Q: What does r²SCAN, for the best-conducting or the mean polarisation give for RhAlSi in Pnma (remark: above a zero of ε1 at 1.13 eV that is too damped to count)?
A: The energy ħω_pl of the lowest plasma resonance (highest-conductivity or mean polarisation) is 21.07 eV.

Task: estimate the r²SCAN, for the best-conducting or the mean polarisation result for Li₂InGe in Fm-3m.
Answer: energy ħω_pl of the lowest plasma resonance (highest-conductivity or mean polarisation) 12.86 eV

Q: What does r²SCAN+rVV10, for the best-conducting or the mean polarisation give for Tl₃TaSe₂ in P-6m2?
A: The energy ħω_pl of the lowest plasma resonance (highest-conductivity or mean polarisation) is 10.18 eV.

Task: estimate the r²SCAN, for the best-conducting or the mean polarisation result for cubic Laves phase SrPd₂ (remark: above a zero of ε1 at 0.40 eV that is too damped to count).
Answer: energy ħω_pl of the lowest plasma resonance (highest-conductivity or mean polarisation) 8.02 eV

Q: What does PBEsol, for the best-conducting or the mean polarisation give for MgZn7 in P-6m2 (wavelength: 532, thickness: 10)?
A: The energy ħω_pl of the lowest plasma resonance (highest-conductivity or mean polarisation) is 12.55 eV.

Q: What does r²SCAN, for the best-conducting or the mean polarisation give for Th3Ru in I-42m?
A: The energy ħω_pl of the lowest plasma resonance (highest-conductivity or mean polarisation) is 12.99 eV.

Task: estimate the r²SCAN, for the best-conducting or the mean polarisation result for Ca₂MgIn₃ in P4/mmm.
Answer: energy ħω_pl of the lowest plasma resonance (highest-conductivity or mean polarisation) 11.45 eV

Q: What does r²SCAN, for the best-conducting or the mean polarisation give for SrHf₃S₆ in C2/m?
A: The energy ħω_pl of the lowest plasma resonance (highest-conductivity or mean polarisation) is 1.67 eV.

Task: estimate the r²SCAN+rVV10, for the best-conducting or the mean polarisation result for PtZnSn in F-43m (remark: above a zero of ε1 at 2.76 eV that is too damped to count).
Answer: energy ħω_pl of the lowest plasma resonance (highest-conductivity or mean polarisation) 14.85 eV

Task: estimate the r²SCAN+D4, for the best-conducting or the mean polarisation result for ThSbTe in P4/nmm.
Answer: energy ħω_pl of the lowest plasma resonance (highest-conductivity or mean polarisation) 16.05 eV

Task: estimate the PBEsol, for the best-conducting or the mean polarisation result for BaAl2Si2 in I4/mmm (wavelength: 532, thickness: 10).
Answer: energy ħω_pl of the lowest plasma resonance (highest-conductivity or mean polarisation) 12.34 eV

Q: What does r²SCAN, for the best-conducting or the mean polarisation give for cubic perovskite SrPdH₃?
A: The energy ħω_pl of the lowest plasma resonance (highest-conductivity or mean polarisation) is 2.21 eV.

Q: What does r²SCAN, for the best-conducting or the mean polarisation give for Sb₅Te₄ in C2/m (remark: above a zero of ε1 at 1.45 eV that is too damped to count)?
A: The energy ħω_pl of the lowest plasma resonance (highest-conductivity or mean polarisation) is 16.35 eV.

Task: estimate the PBEsol, for the best-conducting or the mean polarisation result for Ca₂ThS₃ in P-3m1 (wavelength: 633, thickness: 200) (remark: above a zero of ε1 at 1.77 eV that is too damped to count).
Answer: energy ħω_pl of the lowest plasma resonance (highest-conductivity or mean polarisation) 11.66 eV

Q: What does r²SCAN+rVV10, for the best-conducting or the mean polarisation give for NbTe3 in P21/m?
A: The energy ħω_pl of the lowest plasma resonance (highest-conductivity or mean polarisation) is 18.95 eV.

Q: What does r²SCAN, for the best-conducting or the mean polarisation give for SrMg₄P in Cmcm?
A: The energy ħω_pl of the lowest plasma resonance (highest-conductivity or mean polarisation) is 12.44 eV.

Q: What does r²SCAN, for the best-conducting or the mean polarisation give for Sc3NiC4 in Immm?
A: The energy ħω_pl of the lowest plasma resonance (highest-conductivity or mean polarisation) is 13.05 eV.

Task: estimate the r²SCAN, for the best-conducting or the mean polarisation result for Mg₆PdCu₂ in I4/mmm.
Answer: energy ħω_pl of the lowest plasma resonance (highest-conductivity or mean polarisation) 11.57 eV

Task: estimate the r²SCAN, for the best-conducting or the mean polarisation result for Pt₃In₄ in P4/mmm.
Answer: energy ħω_pl of the lowest plasma resonance (highest-conductivity or mean polarisation) 12.17 eV

Q: What does r²SCAN+rVV10, for the best-conducting or the mean polarisation give for ScCu₂ in I4/mmm?
A: The energy ħω_pl of the lowest plasma resonance (highest-conductivity or mean polarisation) is 12.99 eV.

Q: What does r²SCAN, for the best-conducting or the mean polarisation give for NiAl₃Ge in R-3m?
A: The energy ħω_pl of the lowest plasma resonance (highest-conductivity or mean polarisation) is 16.45 eV.

Q: What does PBE, for the best-conducting or the mean polarisation give for PtBeSi in Pnma (wavelength: 633, thickness: 10)?
A: The energy ħω_pl of the lowest plasma resonance (highest-conductivity or mean polarisation) is 20.99 eV.

Q: What does r²SCAN, for the best-conducting or the mean polarisation give for Pb₂NbMoS₄ in P-6m2?
A: The energy ħω_pl of the lowest plasma resonance (highest-conductivity or mean polarisation) is 18.95 eV.

Task: estimate the r²SCAN, for the best-conducting or the mean polarisation result for Li₉Cu₅Si₅ in R3m.
Answer: energy ħω_pl of the lowest plasma resonance (highest-conductivity or mean polarisation) 2.12 eV

Q: What does r²SCAN, for the best-conducting or the mean polarisation give for ThCr2Si2-type SrPd₂Sb₂?
A: The energy ħω_pl of the lowest plasma resonance (highest-conductivity or mean polarisation) is 11.99 eV.

Task: estimate the r²SCAN, for the best-conducting or the mean polarisation result for post-perovskite NaIrO₃.
Answer: energy ħω_pl of the lowest plasma resonance (highest-conductivity or mean polarisation) 1.79 eV

Task: estimate the PBEsol, for the best-conducting or the mean polarisation result for NaBaNiGa in Cmcm (wavelength: 633, thickness: 10).
Answer: energy ħω_pl of the lowest plasma resonance (highest-conductivity or mean polarisation) 9.29 eV

Task: estimate the r²SCAN, for the best-conducting or the mean polarisation result for BaMg2IrH8 in Pmmm (wavelength: 633, thickness: 10).
Answer: energy ħω_pl of the lowest plasma resonance (highest-conductivity or mean polarisation) 2.14 eV

Task: estimate the r²SCAN, for the best-conducting or the mean polarisation result for MgRhSi in Pnma.
Answer: energy ħω_pl of the lowest plasma resonance (highest-conductivity or mean polarisation) 18.59 eV

Task: estimate the r²SCAN, for the best-conducting or the mean polarisation result for Na₂₀Sr₆P₃ in P-3 (wavelength: 633, thickness: 10).
Answer: energy ħω_pl of the lowest plasma resonance (highest-conductivity or mean polarisation) 4.43 eV

Q: What does r²SCAN+rVV10, for the best-conducting or the mean polarisation give for 4Hb-tantalum disulfide (wavelength: 633, thickness: 10) (remark: above a zero of ε1 at 1.45 eV that is too damped to count)?
A: The energy ħω_pl of the lowest plasma resonance (highest-conductivity or mean polarisation) is 22.15 eV.

Task: estimate the r²SCAN, for the best-conducting or the mean polarisation result for Li2Cd2In in R-3m.
Answer: energy ħω_pl of the lowest plasma resonance (highest-conductivity or mean polarisation) 9.42 eV